orthorhombic KLiCu2Cl4 in I222
functional: rev-vdW-DF2
electron effective mass m*: 0.61 m_0

monoclinic InAlGa3BP6 in Cm
functional: DFT-r2SCAN
electron effective mass m*: 0.25 m_0